r²SCAN+rVV10//rev-vdW-DF2 predicts that the reaction CH2C(CH)O* → CH2C(C)O* + H* on Rh(111) (remark: not checked against measurements; the slab's lower magnetic state isn't used) has a reaction energy at infinite separation of the adsorbed species of -0.17 eV.

DFT (r2SCAN) predicts that an O atom (bonded to 3 In and 1 Zn; 3.89 Å from the defect) at interstitial H (charge -1; as a hydroxyl; nearest metals In at 2.3 Å, In at 2.4 Å, In at 2.4 Å, In at 2.8 Å and In at 2.9 Å) in amorphous multicomponent oxide with In, Ga and Zn cations in a mole ratio of 3:1:2 (remark: not checked against measurements; a learned potential made the glass; it may ionize in a larger cell; metals trap two of the electrons, and in HSE06 such forms are almost never as stable as charge +1; without the cell's charged background, about 0.2 eV higher per unit of positive charge; with the core hole its sign may differ) has an initial-state contribution to the O 1s binding energy shift from the average over O atoms in the defect-free film of 0.17 eV and an O 1s binding energy shift without final-state effects, relative to the same atom in the absence of the defect of -0.31 eV.

PBEsol ΔSCF on r²SCAN+rVV10 geometries gives a Br atom (in Br3Hf; bonded to Hf; accepting an H bond from O; Br-Hf 2.56 Å; one of 2 alike) of the adsorbed product of the step O-H* + HfBr4 → O-HfBr3* + HBr on hydroxyl-terminated α-Al2O3(0001) at a bridging OH coverage of 15.3 nm⁻² (coverage 0.73 × 10¹⁴ cm⁻²) (remark: its lab check passed, but had no case like this; the product may have lower forms) a Br 3d5/2 binding energy (referenced to the vacuum level of the adsorbate-free surface, calibrated to one measured line) of 73.10 eV.

hybrid DFT (HSE06) predicts that H_i-Ga_Si in low quartz (O2Si) (M_tot = 1 μ_B at q = +1, M_tot = 0 μ_B at q = 0) has a (+/0) defect level above the top of the valence band of 0.23 eV and a donor ionization energy (+/0) of 7.59 eV.

transition-state theory on HSE06-D3(BJ)//r²SCAN+rVV10 predicts that tricarbonyl(1,3-cyclohexadiene)ruthenium adsorbed on a full inhibitor layer of acetylacetone (enol) (bound by Hacac + NH2* → C5H7O2* + NH3; 3.4 per nm²), less one molecule per cell, on amorphous Si3N4 with 4.3 NH2 and 4.3 NH per nm² (1.16 nm² cell, gas at 10 Pa) (remark: not checked against measurements; one patch of a glass that a learned potential made; the slab has a lower form; with estimated vibrations) has a lg θeq for molecular adsorption at 250 °C, with no reactions considered of -7.7.

rev-vdW-DF2 gives NH on the bare copper (111) surface (adsorbed as the whole molecule, 1.14 per square nanometre) a shortest bond from adsorbate N to surface Cu of 1.90 Å.

DFT (r2SCAN) predicts that an In atom (bonded to 5 O; to 6 O without the defect; 2.10 Å from the defect) at an O vacancy (charge +2; the missing O was bonded to 4 In; nearest metals In at 2.1 Å, In at 2.2 Å, In at 2.9 Å, In at 3.0 Å and In at 3.9 Å) in am-In2O3 (remark: not checked against measurements; a learned potential made the glass; without the cell's charged background, about 0.2 eV higher per unit of positive charge; with the core hole its sign may differ) has an initial-state contribution to the In 1s binding energy shift from the average over In atoms in the defect-free film of 0.34 eV and an In 1s binding energy shift without final-state effects, relative to the same atom in the absence of the defect of 0.19 eV.

HSE06 (partly with r²SCAN force constants) + T-matrix and Boltzmann transport gives the Sb_Mg defect in cubic MgO (space group Fm-3m, #225) (charge state +3, free-carrier scattering neglected, defect concentration 1 × 10²⁰ cm⁻³) (remark: the same calculation in r2SCAN missed its lab check on dopants that give free carriers) an average phonon-defect relaxation rate 1/τ at 2 THz, mass mismatch only of 2.4 ns⁻¹, an average phonon-defect relaxation rate 1/τ at 3 THz, mass mismatch only of 33 ns⁻¹, an average phonon-defect relaxation rate 1/τ at 4 THz, mass mismatch only of 400 ns⁻¹, an average phonon-defect relaxation rate 1/τ at 6 THz, mass mismatch only of 68 ns⁻¹, an average phonon-defect relaxation rate 1/τ at 8 THz, mass mismatch only of 29 ns⁻¹ and an average phonon-defect relaxation rate 1/τ at 12 THz, mass mismatch only of 21 ns⁻¹.

r²SCAN-D4//ωB97X-D3(BJ) predicts that the gas-phase dissociation GaMe2(Me-amd) → GaMe(Me-amd) + CH3 (Me-amd: N,N'-dimethylacetamidinato) (remark: not checked against measurements) has a bond strength (BDE, 0 K) of 3.04 eV.

r²SCAN+rVV10 gives the removal of one surface atom as AlF3(g) on initially bare Al(111), after adsorbing 10.9 F per nm² (0.83 nm² cell) (remark: not checked against measurements; a rebuilt layer, which a real surface needn't reach; an upper bound) a removal energy at the easiest site found, with any ligands taken from the surface of 2.08 eV.

CCSD(T)//ωB97X-D3(BJ) gives the electron-induced heterolysis VO(OH)2 → VO(OH)⁺ + OH⁻ in the gas phase (remark: not checked against measurements; some of this molecule's thresholds have a large triples correction) a thermochemical threshold Eth(0 K) of 11.14 eV.

PBE0-D3(BJ) gives the gas-phase reaction RhCp(CO)(NCMe) → RhCp(NCMe) + CO (NCMe: acetonitrile) a Rh-C bond length to the leaving ligand in the reactant of 1.819 Å, a Σ(Wiberg-Mayer bond orders) to the leaving ligand of 1.17, a relaxed force constant of the breaking bond of 359 N/m, a q_Bader(LG), reactant (LG = leaving group) of -0.21 e and a vertical electronic dissociation energy (unrelaxed fragments) of 250 kJ/mol.

LC-ωPBE-D3(BJ)/SMD//B3LYP-D4 with no outer waters gives the aqueous conversion of [Mn(C6H5N3)(H2O)5]²⁺ (octahedral, sextet, ligand bound by 1 ring N, protonated at ring N) to [Mn(C6H5N3)(H2O)6]²⁺ (pentagonal bipyramidal, sextet, ligand bound by 1 ring N, protonated at ring N) (balanced by liquid water; ligand, in any protonation state: benzotriazole) (remark: not checked against measurements) a change in standard Gibbs free energy at 25 °C of 30.9 kJ/mol.

DFT (r2SCAN) predicts that the SnS monolayer (SnS structure type) (at -2% strain along the zigzag axis with the other axis held, uniform polarization reversal at fixed lattice) (remark: not checked against measurements) has a ferroelectric switching barrier of 166.76 meV per 4-atom cell.

transition-state theory with Eckart tunneling on PW6B95-D3(BJ)//ωB97X-D3(BJ) predicts that the gas-phase ligand-exchange reaction Si(OCH3)4 + BH3 → SiH(OCH3)3 + BH2OCH3 (remark: not checked against measurements; overstated, as the saddle lies below the reactants) has a log10 rate constant (cm3 molecule-1 s-1, 100 °C, high-P limit) of -14.4, a log10 rate constant (cm3 molecule-1 s-1, 200 °C, high-P limit) of -14.3, a log10 rate constant (cm3 molecule-1 s-1, 300 °C, high-P limit) of -14.2 and a log10 rate constant (cm3 molecule-1 s-1, 400 °C, high-P limit) of -14.0.

ωB97X-D3(BJ) predicts that gaseous GeMe(vinyl)⁻ (doublet, anion of: methyl(vinyl)germanium) has a zero point energy (ZPE) of 2.076 eV.

RPBE//r²SCAN+rVV10 predicts that the reaction Al(hfac)3* → Al(hfac)3(g) at the added Al atom (originally bonded to 5 F) on defective α-AlF3(01-12) surface with one AlF3 added as an ad-unit (A = 1.92 nm² per surface cell) (remark: not checked against measurements; a state may be metastable) has an energy required for desorption of the etch product of -0.90 eV.

PBE0-D3(BJ) predicts that the gas-phase reaction La(OEt)3 + NH3 → La(NH2)(OEt)2 + EtOH (remark: not checked against measurements; the saddle lies below the separated products; the reactants first form a complex; the barrier from the reactants' complex may be much higher) has a one-step barrier height in enthalpy at 298 K with respect to the free reactants of -8.4 kJ/mol and a single-step activation entropy from isolated reactants at T = 298 K, p = 1 bar of -158 J/(mol K).

ωB97M-V//ωB97X-D3(BJ) predicts that the gas-phase dissociative electron attachment e⁻ + HfCp2 → HfCp + Cp⁻ (remark: not checked against measurements; a ground state's spin is unsure) has a thermochemical threshold Eth(0 K) of 2.73 eV.

HSE06 on r²SCAN geometries predicts that an O atom (bonded to 2 In and 1 Ga; 3.68 Å from the defect) at an O vacancy holding one H (charge +1; as H on metal; the missing O was bonded to 2 In and 2 Ga; nearest metals In at 2.2 Å, Ga at 2.4 Å, Ga at 2.4 Å, In at 2.8 Å and Ga at 3.4 Å) in amorphous In-Ga oxide (In:Ga = 1:1) (remark: such values missed their lab check; a learned potential made the glass) has a ¹⁷O quadrupolar coupling constant C_Q of 4.83 MHz.

LAK + Boltzmann transport with a constant mean free path predicts that CaCu5-type SrCu5 (space group P6/mmm) (r2SCAN structure) (remark: not checked against measurements) has an orbital contribution to the transverse MR ratio (3-axis avg., B·λ = 100 T·nm) of 2.8 %, an orbital contribution to the transverse MR ratio (3-axis avg., B·λ = 1000 T·nm) of 56 %, a longitudinal orbital MR ratio [ρ(B) − ρ(0)]/ρ(0) at Bℓ = 100 T nm, three-axis mean of 1.3 % and a longitudinal orbital MR ratio [ρ(B) − ρ(0)]/ρ(0) at Bℓ = 1000 T nm, three-axis mean of 21 %.

DFT-PBEsol predicts that the band of the As-H stretch of AsH2 bonded to Si (2 modes per cell) at the reacting site after the step AsH3(g) → AsH2* + H* (at the two atoms of one dimer (bare Si and bare Si)) on clean (2 × 1) Si(001) surface (A_cell = 2.4 nm²) (remark: not checked against measurements; the product may have lower forms) has a surface-normal component of the infrared intensity per cell of 3.6 km/mol.

HSE06 + Boltzmann transport with a constant mean free path predicts that Ba5Ga5Sn (space group P-6m2) (r2SCAN structure) (remark: the same calculation in r2SCAN missed its lab check; may not be converged) has a low-field Hall coefficient R0 for H ∥ a at T = 295 K of 15.2 ×10⁻¹⁰ m³/C, a low-field ordinary Hall coeff. (295 K, B ∥ c, n-type negative) of -2.77 ×10⁻¹⁰ m³/C and an orientationally averaged weak-field ordinary Hall coefficient at 295 K of 9.19 ×10⁻¹⁰ m³/C.

r²SCAN-D4//ωB97X-D3(BJ) gives gaseous Ga(CF3)3 (name: tris(trifluoromethyl)gallium) (remark: this method's mean absolute error is over its lab check's limit) an IE_v of 10.95 eV.